First-principles data

Within r2SCAN+rVV10, tetragonal MnGa(110) on a cubic beryllium sulfide (110) substrate (remark: this method failed a lab check: work of separation) is found to have an interfacial work of separation of 0.52 J/m².
cubic cobalt(100) on a tetragonal diiron boride (001) substrate was studied in r2SCAN+rVV10, where its interfacial work of separation equals 5.48 J/m², its minimum atom–atom distance between film and substrate equals 2.11 Å and its work function difference (Co minus Fe₂B) equals -1.11 eV.
Within r2SCAN+rVV10, molybdenum(110)/calcium titanate (001) (remark: this method failed a lab check: a work of adhesion's change between two substrates) is found to have an interfacial work of separation of 1.96 J/m², an interfacial work of adhesion (bounded above by 2γ of the metal) of 1.96 J/m² and a Young's contact angle of 115 degrees.
Within r2SCAN+rVV10, tetragonal trinickel phosphide (110) on a tetragonal tin(110) substrate is found to have an interfacial work of separation of 1.96 J/m², a minimum atom–atom distance between film and substrate of 2.43 Å and a work function difference (Ni₃P minus Sn) of 0.32 eV.